## CsSc3Te4 (space group P-3m1), start: r²SCAN
G₀W₀@r2SCAN results
G0W0 electron lifetime at 2 eV: 1.6 fs
electron inelastic mean free path λ at 2 eV in the G0W0 approximation: 0.3 nm
G0W0 quasiparticle lifetime of holes 2 eV below the Fermi level: 11.5 fs
G0W0 hole inelastic mean free path at 2 eV: 3.8 nm
electron inelastic mean free path λ at 5 eV in the G0W0 approximation: 0.6 nm